Calculated properties

| Compound | Symmetry | Functional | Density of electronic states g(E) within roughly 0.2 eV on either side of the Fermi level [states/eV per atom] |
|---|---|---|---|
| orthorhombic FeTi$_2$Si$_2$ | No. 71 | vdW-DF-cx | 0.724 |